First-principles data

At the DFT-r2SCAN level, orthorhombic ReNF (Pmn21) (no spin) shows an incompressibility of 206 GPa. According to DFT-r2SCAN, Sr2ScNbO6 (Fm-3m) has a V/N of 13.2 Å^3/atom. According to r²SCAN+U, orthorhombic LiCoNbO4 (Cmc21) has a V/N of 10.9 Å^3/atom. According to r²SCAN linear response, Monte Carlo, tetragonal Rb2MnCl5 (P4/mmm) has a Néel temperature from linear-response theory of 67 K. At the r²SCAN+rVV10 level, trigonal Ra4Ba2Au3As3 (P-3m1) shows a V/N of 38.8 Å^3/atom. According to r²SCAN+rVV10, orthorhombic Ra2ZnBi2 (Ibam) has a V/N of 39.8 Å^3/atom. According to r²SCAN+D4, monoclinic OH2I2 (C2/m) (no spin) has a ρ of 3.62 g/cm^3. According to DFT-r2SCAN, trigonal KLiSiF6 (P312) has a V/N of 13.5 Å^3/atom. According to r²SCAN+rVV10, rhombohedral AgBiTe2 (R3m) has a ΔE_f of -0.17 eV per atom. According to r²SCANh, monoclinic Ra2LaTaO6 (C2/m) has a ΔE_f of -3.33 eV per atom. At the DFT-HSE06 level, Na2MnH2O (P21/c) shows a computed smallest valence-to-conduction band separation at the same k-point of 3.21 eV. At the DFT-r2SCAN level, triclinic Pb3W2Tc2O13 (P1) shows a largest atomic magnetic moment of 1.50 Bohr magnetons, a μ_0M of 0.00 T and an E(lowest non-FM order) − E(FM) of -46 meV per magnetic atom. At the G0W0 with spin-orbit coupling level, Ba2GeSe4 (P21/m) shows a computed band gap of 2.89 eV. At the DFT-r2SCAN level, orthorhombic Mg2SeI2 (Ibam) shows a total magnetic moment per atom of 0.00 μB/atom. According to r²SCAN+U, monoclinic Ni5F12 (C2/m) (remark: the magnetic order is undecided) has a largest atomic magnetic moment of 1.65 Bohr magnetons, a μ_0M of 0.00 T, an abs(P(E_F)) of 0.0 % and an E(lowest non-FM order) − E(FM) of -3 meV per magnetic atom. At the DFT-r2SCAN level, tetragonal CaPtF4 (I4/mcm) shows a computed band gap of 2.28 eV.